A manganese-on-zinc substitution in rhombohedral GaInO₄Zn in R3m was studied in DD-RSH-CAM (remark: less sure for a partly filled d or f shell; the host's gap may be too wide; this method missed its lab check), where its ε(3+/2+) − Ev equals 0.59 eV, its Ec − ε(3+/2+) equals 3.88 eV, its ε(2+/+) − Ev equals 0.96 eV, its Ec − ε(2+/+) equals 3.51 eV, its ε(+/0) − Ev equals 2.70 eV and its Ec − ε(+/0) equals 1.76 eV.

Within HISS, a gold-on-hafnium substitution in m-HfO₂ (μ_tot(q = -4) = 1 μB, μ_tot(q = -5) = 0 μB) (remark: it has rearranged away from the named sites; one charge is never the lowest (negative U); an unsure charge correction; this method missed its lab check) is found to have an ε(4−/5−) − Ev of 4.95 eV and an Ec − ε(4−/5−) of 1.63 eV.

Silicon at an interstitial site in cubic Dy₂O₃ in Ia3̄ was studied in HSE06 (remark: a lower state may be missing; the host's gap may be too narrow; this method missed its lab check; 4f levels left out), where its ε(4+/2+) − Ev equals 3.36 eV, its Ec − ε(4+/2+) equals 2.11 eV, its ε(2+/0) − Ev equals 4.27 eV and its Ec − ε(2+/0) equals 1.20 eV.

Zr on Al's site in alpha-Al2O3 in R-3c was studied in DD-RSH-CAM (remark: less sure for a partly filled d or f shell; a charge may not be stable; the host's gap may be too wide; this method missed its lab check), where its ε(−/2−) − Ev equals 9.42 eV, its Ec − ε(−/2−) equals 0.56 eV, its ε(2−/3−) − Ev equals 9.65 eV and its Ec − ε(2−/3−) equals 0.33 eV.

Within DD-RSH-CAM, chromium at an interstitial site in β-N₄Si₃ in P6₃/m (remark: a lower state may be missing; less sure for a partly filled d or f shell; this method missed its lab check) is found to have an ε(2+/+) − Ev of 2.62 eV, an Ec − ε(2+/+) of 4.26 eV, an ε(+/−) − Ev of 6.02 eV and an Ec − ε(+/−) of 0.86 eV.

Within G₀W₀@r2SCAN + r2SCAN relaxation energies, Cl on N's site in GaAl7N8 in Cm (an ordered alloy, on the 4b site with 3 Al + 1 Ga neighbours at a mean 1.90 Å) (remark: the host's gap may be too narrow; not converged with the cell's size; not checked against measurements) is found to have an ε(2+/+) − Ev of 4.63 eV and an ε(+/0) − Ev of 4.81 eV.

Copper at an interstitial site in B-Nb₂O₅ was studied in G₀W₀@r2SCAN + r2SCAN relaxation energies (remark: a lower state may be missing; less sure for a partly filled d or f shell; the host's gap is unsure; not converged with the cell's size; not checked against measurements), where its ε(2+/+) − Ev equals 2.70 eV.

an in-layer tungsten interstitial in freestanding single-layer 2H-WS₂ biaxially stretched by 2% was studied in r2SCAN+rVV10+SOC (remark: the same atoms are lower as another defect; such values missed their lab check), where its ε(+/0) − Ev equals -0.03 eV, its Ec − ε(+/0) equals 1.46 eV and its Fermi-level position of the +1/0 charge-state transition, with the vacuum level as zero equals -5.82 eV.

Within r2SCAN with HSE06 band edges, chromium at an interstitial site in cubic AsB in F4̄3m (remark: a lower state may be missing; less sure for a partly filled d or f shell; a charge may not be stable) is found to have an ε(2+/+) − Ev of 0.11 eV and an Ec − ε(2+/+) of 1.72 eV.

Within HSE06, tantalum at an interstitial site in alpha-AlF₃ in R3̄c (remark: a lower state may be missing; spin-orbit coupling matters here, and is left out; less sure for a partly filled d or f shell; an unsure finite-size correction; the host's gap may be too narrow; this method missed its lab check) is found to have an ε(5+/4+) − Ev of 2.62 eV and an Ec − ε(5+/4+) of 7.91 eV.

Aluminum at an interstitial site in Te-I was studied in DD-RSH-CAM (remark: an unsure finite-size correction; a charge may not be stable; a lower state may be missing; spin-orbit coupling matters here, and is left out; this method missed its lab check), where its ε(3+/+) − Ev equals 0.10 eV and its Ec − ε(3+/+) equals 0.34 eV.

Within DD-RSH-CAM, a nitrogen-on-oxygen substitution in orthorhombic O₂Zr in Pca2₁ (Wyckoff 4a site, coordinated by 3 Zr and 1 O, mean neighbour distance 2.23 Å) (remark: an unsure finite-size correction; the carriers may be the host's own; a charge may not be stable; this method missed its lab check) is found to have an ε(5+/4+) − Ev of 0.92 eV and an Ec − ε(5+/4+) of 5.55 eV.

Within r2SCAN+rVV10+SOC, single H adatom on a freestanding 1T-HfSe₂ monolayer (remark: a shallow level, mostly set by the cell's size; depends on the cell's size; one charge is never the lowest in HSE06 (negative U); such values missed their lab check) is found to have an ε(+/0) − Ev of 0.57 eV, an Ec − ε(+/0) of 0.22 eV and a Fermi-level position of the +1/0 charge-state transition, with the vacuum level as zero of -5.15 eV.

Within r2SCAN with HSE06 band edges + a hydrogenic model with r2SCAN's band mass, a sodium-on-lead substitution in tetragonal O₃PbTi (remark: the host's gap is unsure; this method missed its lab check) is found to have an ε(0/−) − Ev of 0.01 eV and an Ec − ε(0/−) of 3.05 eV.

Within HSE06, Ge on C's site in 4H-SiC in P63mc (on the 2b site with 4 Si neighbours at a mean 1.88 Å) (remark: the host's gap may be too narrow) is found to have an ε(+/0) − Ev of 0.40 eV and an Ec − ε(+/0) of 2.74 eV.

Within HSE06, interstitial Co inside the layer in free-standing monolayer 2H-MoTe2 (remark: such values missed their lab check) is found to have an ε(0/−) − Ev of 1.31 eV, an Ec − ε(0/−) of 0.26 eV and a Fermi-level position of the 0/-1 charge-state transition, with the vacuum level as zero of -3.90 eV.